Q: What does HSE06-D3(BJ) give for the band of the torsion of OH bonded to Si (one mode per cell) at the reacting site before the step O-HfBr3* + H2S → O-HfBr2(SH)* + HBr (earlier: HfBr4 binds at O-H and loses Br as HBr) on SiO2(101) (α-cristobalite, 4.9 single silanols/nm²) (1.6 nm² per periodic cell) (remark: not checked against measurements)?
A: The surface-normal component of the infrared intensity per cell is 0.5 km/mol.